According to HSE, silicon on the nitrogen site (Si_N) in β-N₄Si₃ in P6₃/m (N site, CN = 3 (Si), d_avg = 1.73 Å, M = 1 μB (q = +2), 0 μB (q = +1)) (remark: such values missed their lab check) has a PL FWHM (0 K, electron capture, initial charge +2) of 0.64 eV.

At the LAK level, Hf₂Rh in Fd-3m (relaxed using the r2SCAN functional) shows a ρ₀λ product (constant mean free path approximation) of 22.3 ×10⁻¹⁶ Ω m².

According to rev-vdW-DF2, the reaction IrO(acac)* → IrO* + acac* on Ir(111) (acac: acetylacetonate) (remark: DFT didn't follow the whole path; the saddle is mainly another motion than the bond's breaking) has a TS Ir···O distance (bond cleavage) of 2.07 Å, a magnitude of the imaginary vibrational wavenumber at the saddle point, slab kept rigid of 140 cm-1, a net Bader charge of the adsorbate at the transition state of -0.30 e and a ZPE difference between transition state and initial state of -0.06 eV.

According to HSE, nitrogen vacancy near the Si₃N₄/Si(001) interface (0.2 Å deep in the a-Si₃N₄ layer measured from interface 2, bonded to 3 Si) (remark: one site in one model; this method missed its lab check) has an ε(0/-1) − E_VBM, Si of 0.71 eV, a distance of the (0/-1) trap level below EC of Si of 0.41 eV, a 0/-1 trap level above the valence band edge of amorphous Si₃N₄ of 2.15 eV and a separation between the amorphous Si₃N₄ conduction-band edge and the 0/-1 trap level, EC − Et of 2.29 eV.

At the r2SCAN ΔSCF on r2SCAN+rVV10 geometries level, an N atom (in C3H9NSi; bonded to 2 C and Si; accepting an H bond from O) of the adsorbed product of the step O-SiMe2(NMe2)* + H → O-SiMe(NMe2)* + CH4 (earlier: SiMe2(NMe2)2 binds at O-H and loses NMe2 as HNMe2) on α-cristobalite SiO2(101) with 4.9 single silanols per nm² (coverage 0.61 per nm²) (remark: not checked against measurements; the product may have lower forms) shows a N 1s binding energy shift relative to N bonded to 2 C and one Si in gas-phase SiMe2(NMe2)2 of 0.91 eV, an initial-state N 1s CLS (ref.: N bonded to 2 C and Si in gas-phase BDMADMS) of 1.73 eV and a final-state effect on the nitrogen 1s binding energy shift measured from N with 2 C and one Si as bonded neighbours in Me2Si(NMe2)2 vapour of -0.82 eV.

At the ωB97X-D3(BJ) level, the reactant complex of the gas-phase protolysis TiF4 + HCOOH → Ti(HCOO)F3 + HF (singlet) shows a H–F distance (bond formed in the reaction) of 1.71 Å and a H-F Mayer bond order (bond formed by the reaction) of 0.07.

According to rev-vdW-DF2, the dissociation of adsorbed CHOH into adsorbed COH and H on Ni(111) has a TS C···H distance (bond cleavage) of 1.50 Å, a magnitude of the imaginary vibrational wavenumber at the saddle point, slab kept rigid of 574 cm-1, a net Bader charge of the adsorbate at the transition state of -0.26 e and a ZPE difference between transition state and initial state of -0.09 eV.

According to r2SCAN+rVV10, the reaction Si(nPr)(OMe)3 → Si(nPr)(OMe)2* + OMe* (Si(nPr)(OMe)3 = trimethoxy(propyl)silane) on hydroxylated m-ZrO₂(-111) with 4.5 bridging OH/nm² (1.33 nm² periodic slab model) has a bond distance of the new Si-O bond in the final state of 1.69 Å and a bond distance of the new O-Zr bond in the final state of 2.01 Å.

According to r2SCAN ΔSCF, an O atom (of a hydroxyl; neighbours Ga at 2.06 Å (which has 5 O), In at 2.12 Å (5 O), Zn at 2.21 Å (4 O); H at 0.980 Å; 0.98 Å from the defect) at interstitial H (charge -1; as a hydroxyl; nearest metals In at 2.5 Å, Zn at 2.6 Å, Ga at 2.6 Å, In at 2.6 Å and In at 3.0 Å) in amorphous In-Ga-Zn oxide (In:Ga:Zn = 2:1:1) (remark: a learned potential made the glass; it may ionize in a larger cell; metals trap two of the electrons, and in HSE06 such forms are almost never as stable as charge +1; includes a lasting rearrangement of the glass; without the cell's charged background, about 0.2 eV higher per unit of positive charge) has an O 1s core-level shift (CLS) from the mean O binding energy in the pristine film of 1.27 eV.

According to HSE, Al on Si's site next to interstitial C in 4H-SiC in P63mc (4H polytype, charge 0, spin 1/2, on the quasi-cubic site of Si, about Cs symmetry, nucleus: C with 4 Si at 1.88 to 1.91 Å, 2.72 Å from the atom with the most spin, mean of 2 alike) has an A(¹³C) principal value (smallest in magnitude) of 39.8 MHz, an A(¹³C) principal value (second largest in magnitude) of 40.1 MHz, an A(¹³C) principal value (largest in magnitude) of 52.0 MHz and a core-polarization correction to the ¹³C Fermi-contact hyperfine coupling of -3.34 MHz.

At the GGA-PBEsol level, interstitial N in a stack of orthorhombic Hf0.5Zr0.5O2 between TiN(111) electrodes with 5.6 more O per nm² (1.4 Å from the electrode's outer plane at interface 2, 6.3×10¹³ per cm²) (remark: one site in one model; the defect moves or rebonds away from this site; the oxide holds a little charge at the Fermi level; only its sign was checked against measurements) shows an electron injection barrier shift (positive = EWF increase) of 0.28 eV.

According to HSE06-D3(BJ)//r2SCAN+rVV10, the reaction Si2Cl6(g) → Si2Cl5* + Cl* (dissociative adsorption; the two halves go to the two atoms of one dimer) at whichever two nearby dimer atoms give the lowest path (bare Si and bare Si) on 2×1 reconstruction of the clean Si(001) surface (2.36 nm² simulation cell) (remark: not checked against measurements) has an E_ads before reaction (negative = bound) of -0.95 eV, a reaction energy ΔE, separated reactants → product of -2.91 eV and a reaction energy ΔE, separated reactants → product, at the most favorable site found of -3.09 eV.

According to ωB97M-V//PBE0-D3(BJ), the gas-phase reaction Ru(thd)2(CO)2 + H2 → RuH(thd)(CO)2 + Hthd (thd: 2,2,6,6-tetramethyl-3,5-heptanedionato) (remark: not checked against measurements) has a reaction enthalpy at 298 K of 70.8 kJ/mol, a ΔG (298 K, 1 bar) of 42 kJ/mol, a ΔG (500 K, 1 bar) of 21 kJ/mol and a ΔG (700 K, 1 bar) of 1 kJ/mol.

At the r2SCAN+rVV10+SOC level, an adatom of Au on free-standing monolayer SnO (remark: such values missed their lab check) shows a (2+/1+) double donor level above the valence band of -0.64 eV, a (2+/1+) double donor level below the conduction band of 4.04 eV, a (+2/+1) charge transition level relative to the vacuum level of -6.50 eV, a (1+/0) donor level above the valence band of 1.08 eV, a (1+/0) donor level below the conduction band of 2.33 eV and a (+1/0) charge transition level relative to the vacuum level of -4.78 eV.

At the HSE06 on r2SCAN geometries level, an In atom (bonded to 5 O; 3.51 Å from the defect) at interstitial H (charge -1; as H on metal; nearest metals Ga at 1.6 Å, Ga at 2.1 Å, Zn at 3.3 Å, In at 3.3 Å and Ga at 3.3 Å) in a-InGaZnO₄ (remark: such values missed their lab check, which had only other elements; a learned potential made the glass; usually not the lowest form at this charge) shows a ¹¹⁵In quadrupolar coupling constant C_Q of 288 MHz.

At the r²SCAN level, Sn at the symmetric [1-100] tilt grain boundary with (11-21) boundary plane in hcp Ru (replacing Ru at the grain-boundary plane, solute density 1/0.84 nm⁻²) (remark: this method missed its lab check) shows a ΔE_seg (bulk Ru substitutional reference, negative = exothermic segregation) of -0.45 eV.

At the HSE06-D3(BJ)//r2SCAN+rVV10 level, the reaction O-SiMe2(NMe2)* + H2O → O-SiMe2(OH)* + HNMe2 (co-reactant's ligand exchange; following O-H* + SiMe2(NMe2)2 → O-SiMe2(NMe2)* + HNMe2; the grafted Si is bonded to one O of the surface) on hydroxylated α-Al2O3(0001), with 15.3 bridging OH per nm² (1.37 nm² cell) (remark: not checked against measurements) shows an E_ads before reaction (negative = bound) of -0.64 eV, an energy of reaction between isolated reactants and isolated products of -0.33 eV, a ΔE_rxn from the separated reactants to the separated products, at the most favourable site found of -0.49 eV, a pre-desorption reaction energy, from separated reactants to adsorbed products of -0.89 eV and a desorption energy of the volatile product of 0.56 eV.

According to PBEsol ΔSCF on r2SCAN+rVV10 geometries, a C atom (in CHO2; bonded to H and 2 O) of reacted HCOOH (split into CHO2 (on Ti) and H (on N)) on pristine TiN(100) (adsorption density 0.86 nm⁻²) (remark: its lab check passed, but had no case like this; other products may be lower) has a binding energy of the C 1s photoemission line (zero at the Fermi level, calibrated using one measured line) of 287.39 eV.

At the HSE level, a substitutional oxygen impurity at the fluorine site (O_F) in CaF₂ in Fm-3m (ground-state structure at each charge state q) (remark: not checked against measurements) shows an Ω_rel at q = 0 of 2.3 Å³.

According to ωB97M-V/SMD//B3LYP-D4, Si–Si scission by aqueous N(CH₃)₄⁺/OH⁻ in Si(SiH₃)F₂-SiH₃ (Si cluster model) (associative route in 1 M pre-associated etchant with 3 extra explicit solvent waters) (remark: this method missed its lab check) has a Gibbs free energy of association of the separated reactants into the reactant complex at 25 °C of 25.7 kJ/mol, a G_rel of the intermediate (adduct, 25 °C, separated reactants as reference) of -60.9 kJ/mol, a free energy of the second transition state (Si–Si bond breaking with hydrogen transfer) with respect to the isolated reactants at 25 °C of -19.8 kJ/mol and a free energy of the product complex with respect to the isolated reactants at 25 °C of -176.3 kJ/mol.

According to HSE06 on r2SCAN geometries, an O atom (of a hydroxyl; neighbours Zn at 1.92 Å (which has 4 O), Zn at 2.07 Å (4 O), Zn at 2.09 Å (4 O); H at 0.997 Å; 1.0 Å from the defect) at interstitial H (charge +1; as a hydroxyl; nearest metals Zn at 2.3 Å, Zn at 2.4 Å, Zn at 2.5 Å, Zn at 2.7 Å and Zn at 3.0 Å) in amorphous gallium-zinc oxide (1:5 Ga:Zn) (remark: such values missed their lab check; a learned potential made the glass) has a C_Q(¹⁷O) of -4.38 MHz and an asymmetry parameter of the nuclear quadrupole interaction of 0.75.

At the r2SCAN on PBEsol geometries level, N interstitial at the 1/2⟨111⟩ edge dislocation in Mo in Im-3m (b = 1/2⟨111⟩, line direction ⟨112⟩, slip plane (110), defect spacing of 7.7 Å along the line) (remark: this method missed its lab check in other metals) shows a defect–dislocation interaction energy, with attraction counted as positive of 1.65 eV.

At the transition-state theory on HSE06-D3(BJ)//r2SCAN+rVV10 level, the reaction GeH4(g) → GeH3* + H* (dissociative adsorption) at two bonded surface atoms (bare Ge and bare Ge) on H-covered Si(110) surface, apart from the reacting sites (1.25 nm² simulation cell) (remark: r2SCAN+rVV10 missed its lab check on barriers) shows a log rate (base 10, s⁻¹ per free site) with the gas at 1 Torr as the initial state, at 400 °C of 0.0, a log rate (base 10, s⁻¹ per free site) with the gas at 1 Torr as the initial state, at 600 °C of 0.7, a log rate (base 10, s⁻¹ per free site) with the gas at 1 Torr as the initial state, at 800 °C of 1.3, a log rate (base 10, s⁻¹ per free site) with the gas at 1 Torr as the initial state, at 1000 °C of 1.6, a log10 of the rate coefficient in s⁻¹ for crossing the barrier out of the adsorbed state at 400 °C of 6.3 and a log10 of the rate coefficient in s⁻¹ for crossing the barrier out of the adsorbed state at 600 °C of 7.7.

At the GGA-PBEsol level, scandium-doped anatase TiO₂ (12 f.u. cell, 3 Ti → Sc, 1 additional Sc inserted interstitially) (most stable arrangement identified, P1 cell fully relaxed at 0 GPa) (remark: not checked against measurements) shows a lowest Γ-point optical phonon frequency (37-atom cell, no LO-TO splitting) of 88 cm-1 and a maximum optical phonon frequency at Γ (37-atom cell, LO–TO splitting neglected) of 830 cm-1.